Task: estimate the PBEsol result for Ba1 S4 Ti1 (space group C2/c, No. 15) (ε_biax = +1% in the (100) plane).
Answer: calculated lowest direct band-gap energy E_dir 1.391 eV

Q: What does HSE06 give for Ge2 H4 O2 S1 Se1 (space group Pc, No. 7)?
A: The calculated lowest direct band-gap energy E_dir is 3.805 eV.

Q: What does vdW-DF give for MgNbRuAl (space group F-43m)?
A: The calculated lowest direct band-gap energy E_dir is 0.989 eV.

Q: What does r2SCAN give for Cd4 Mg4 S7 Se1 (space group P3m1, No. 156)?
A: The calculated lowest direct band-gap energy E_dir is 2.275 eV.

Q: What does r2SCAN give for Bi1 Co1 O3 (space group Pm-3m, No. 221) (remark: doubtful: the gap is so narrow that the bands may be crossed or inverted)?
A: The calculated lowest direct band-gap energy E_dir is 0.701 eV.

Task: estimate the PBEsol result for LiAuSe (space group Cmcm).
Answer: calculated lowest direct band-gap energy E_dir 1.249 eV

Q: What does LDA give for Ba2 Hg1 Mo1 O6 (space group Fm-3m, No. 225)?
A: The calculated lowest direct band-gap energy E_dir is 2.003 eV.

Task: estimate the LDA result for tellurium disulfide (space group P41212, No. 92).
Answer: calculated lowest direct band-gap energy E_dir 0.898 eV